First-principles data

ωB97M-V//ωB97X-D3(BJ) run on gaseous RhOBr, name: bromooxorhodium (remark: spin-contaminated) finished: Br 4p share of the orbital emptied by vertical ionization = 72 %, Rh 4d share of the orbital emptied by vertical ionization = 24 %, O 2p share of the orbital emptied by vertical ionization = 4 %, root-mean-square radius of the orbital emptied by vertical ionization = 1.7 Å
ωB97M-V//ωB97X-D3(BJ) run on gaseous SnClBr3, name: tribromochlorotin finished: Br 4p share of the orbital emptied by vertical ionization = 99 %, root-mean-square radius of the orbital emptied by vertical ionization = 2.1 Å
ωB97M-V//ωB97X-D3(BJ) run on gaseous InBr3(CO), name: tribromo(carbonyl)indium finished: Br 4p share of the orbital emptied by vertical ionization = 99 %, root-mean-square radius of the orbital emptied by vertical ionization = 1.9 Å
ωB97M-V//ωB97X-D3(BJ) run on gaseous SiBr2, name: dibromosilylene finished: Br 4p share of the orbital emptied by vertical ionization = 47 %, Si 3s share of the orbital emptied by vertical ionization = 28 %, Si 3p share of the orbital emptied by vertical ionization = 22 %, root-mean-square radius of the orbital emptied by vertical ionization = 2.0 Å
ωB97M-V//ωB97X-D3(BJ) run on gaseous SOBr2, name: thionyl bromide finished: Br 4p share of the orbital emptied by vertical ionization = 44 %, O 2p share of the orbital emptied by vertical ionization = 31 %, S 3p share of the orbital emptied by vertical ionization = 14 %, S 3s share of the orbital emptied by vertical ionization = 8 %, root-mean-square radius of the orbital emptied by vertical ionization = 2.0 Å
ωB97M-V//ωB97X-D3(BJ) run on gaseous MnBr2, name: manganese dibromide (remark: spin-contaminated) finished: Br 4p share of the orbital emptied by vertical ionization = 91 %, Mn 3d share of the orbital emptied by vertical ionization = 8 %, root-mean-square radius of the orbital emptied by vertical ionization = 2.5 Å
ωB97M-V//ωB97X-D3(BJ) run on gaseous SnBr3, name: tin tribromide finished: Br 4p share of the orbital emptied by vertical ionization = 49 %, Sn 5s share of the orbital emptied by vertical ionization = 25 %, Sn 5p share of the orbital emptied by vertical ionization = 24 %, root-mean-square radius of the orbital emptied by vertical ionization = 2.3 Å
ωB97M-V//ωB97X-D3(BJ) run on gaseous SiClBr3, name: tribromochlorosilane finished: Br 4p share of the orbital emptied by vertical ionization = 100 %, root-mean-square radius of the orbital emptied by vertical ionization = 2.4 Å
ωB97M-V//ωB97X-D3(BJ) run on gaseous ReBr2, name: rhenium dibromide finished: Br 4p share of the orbital emptied by vertical ionization = 56 %, Re 5d share of the orbital emptied by vertical ionization = 43 %, root-mean-square radius of the orbital emptied by vertical ionization = 2.2 Å
ωB97M-V//ωB97X-D3(BJ) run on gaseous GaH2Br, name: bromodihydridogallium finished: Br 4p share of the orbital emptied by vertical ionization = 82 %, H 1s share of the orbital emptied by vertical ionization = 16 %, root-mean-square radius of the orbital emptied by vertical ionization = 1.7 Å
ωB97M-V//ωB97X-D3(BJ) run on gaseous GeOBr, name: bromooxogermanium (remark: spin-contaminated) finished: Br 4p share of the orbital emptied by vertical ionization = 38 %, Ge 4s share of the orbital emptied by vertical ionization = 28 %, Ge 4p share of the orbital emptied by vertical ionization = 18 %, O 2p share of the orbital emptied by vertical ionization = 12 %, root-mean-square radius of the orbital emptied by vertical ionization = 1.9 Å
ωB97M-V//ωB97X-D3(BJ) run on gaseous CuBr2, name: copper dibromide finished: Br 4p share of the orbital emptied by vertical ionization = 85 %, Cu 3d share of the orbital emptied by vertical ionization = 14 %, root-mean-square radius of the orbital emptied by vertical ionization = 2.3 Å
ωB97M-V//ωB97X-D3(BJ) run on gaseous GaBr3(py), name: tribromo(pyridine)gallium finished: Br 4p share of the orbital emptied by vertical ionization = 100 %, root-mean-square radius of the orbital emptied by vertical ionization = 2.4 Å
ωB97M-V//ωB97X-D3(BJ) run on gaseous HOBr, name: hypobromous acid finished: Br 4p share of the orbital emptied by vertical ionization = 67 %, O 2p share of the orbital emptied by vertical ionization = 32 %, root-mean-square radius of the orbital emptied by vertical ionization = 1.4 Å
ωB97M-V//ωB97X-D3(BJ) run on gaseous AsCl2Br, name: bromodichloroarsine finished: Br 4p share of the orbital emptied by vertical ionization = 36 %, Cl 3p share of the orbital emptied by vertical ionization = 31 %, As 4p share of the orbital emptied by vertical ionization = 19 %, As 4s share of the orbital emptied by vertical ionization = 13 %, root-mean-square radius of the orbital emptied by vertical ionization = 2.1 Å
ωB97M-V//ωB97X-D3(BJ) run on gaseous SbHBr2, name: dibromohydridoantimony finished: Br 4p share of the orbital emptied by vertical ionization = 50 %, Sb 5p share of the orbital emptied by vertical ionization = 27 %, Sb 5s share of the orbital emptied by vertical ionization = 12 %, H 1s share of the orbital emptied by vertical ionization = 9 %, root-mean-square radius of the orbital emptied by vertical ionization = 2.2 Å
ωB97M-V//ωB97X-D3(BJ) run on gaseous CrBr3, name: chromium tribromide (remark: spin-contaminated) finished: Br 4p share of the orbital emptied by vertical ionization = 60 %, Cr 3d share of the orbital emptied by vertical ionization = 38 %, root-mean-square radius of the orbital emptied by vertical ionization = 1.8 Å
ωB97M-V//ωB97X-D3(BJ) run on gaseous RuO2Br2, name: dibromodioxoruthenium finished: Br 4p share of the orbital emptied by vertical ionization = 42 %, Ru 4d share of the orbital emptied by vertical ionization = 41 %, O 2p share of the orbital emptied by vertical ionization = 16 %, root-mean-square radius of the orbital emptied by vertical ionization = 1.9 Å
ωB97M-V//ωB97X-D3(BJ) run on gaseous MnBr3, name: manganese tribromide (remark: spin-contaminated) finished: Br 4p share of the orbital emptied by vertical ionization = 97 %, root-mean-square radius of the orbital emptied by vertical ionization = 2.3 Å
ωB97M-V//ωB97X-D3(BJ) run on gaseous CdBr2, name: cadmium dibromide finished: Br 4p share of the orbital emptied by vertical ionization = 98 %, root-mean-square radius of the orbital emptied by vertical ionization = 1.9 Å
ωB97M-V//ωB97X-D3(BJ) run on gaseous SiHBr3, name: tribromosilane finished: Br 4p share of the orbital emptied by vertical ionization = 100 %, root-mean-square radius of the orbital emptied by vertical ionization = 2.4 Å
ωB97M-V//ωB97X-D3(BJ) run on gaseous InBr, name: indium monobromide finished: Br 4p share of the orbital emptied by vertical ionization = 48 %, In 5s share of the orbital emptied by vertical ionization = 37 %, In 5p share of the orbital emptied by vertical ionization = 12 %, root-mean-square radius of the orbital emptied by vertical ionization = 2.1 Å
ωB97M-V//ωB97X-D3(BJ) run on gaseous GeHBr3, name: tribromogermane finished: Br 4p share of the orbital emptied by vertical ionization = 100 %, root-mean-square radius of the orbital emptied by vertical ionization = 2.5 Å
ωB97M-V//ωB97X-D3(BJ) run on gaseous TiCpBr3, name: tribromo(cyclopentadienyl)titanium finished: Br 4p share of the orbital emptied by vertical ionization = 59 %, C 2p share of the orbital emptied by vertical ionization = 36 %, root-mean-square radius of the orbital emptied by vertical ionization = 2.5 Å